Q: What does r2SCAN give for a W-on-Co substitution in AlCo2Si2 (P-3m1, no. 164) (1-in-12 replacement)?
A: The a is 3.931 Å, the c-axis length is 4.646 Å, the average distance from the dopant site to its 11 nearest neighbors is 2.576 Å and the change in cell volume per atom is 3.353 %.

Task: estimate the r2SCAN result for N substituting for C (site 4 of 8) in TiSi7C8 (P3m1) (4.17% N).
Answer: a 3.093 Å, c-axis length 20.51 Å, average distance from the dopant site to its 4 nearest neighbors 1.918 Å and change in cell volume per atom -0.365 %

Q: What does PBEsol give for a Ge-on-Al substitution in Al2NiPtCo4 (C2/m, no. 12) (1-in-8 replacement)?
A: The a is 8.067 Å, the cell length b is 3.601 Å, the c-axis length is 7.150 Å, the average distance from the dopant site to its 12 nearest neighbors is 2.547 Å and the change in cell volume per atom is -0.078 %.

Task: estimate the r2SCAN result for a Zn-on-Sn substitution in SnPtCa (P31m, no. 157) (1-in-9 replacement).
Answer: a 7.354 Å, c-axis length 4.204 Å, average distance from the dopant site to its 4 nearest neighbors 2.797 Å and change in cell volume per atom -0.978 %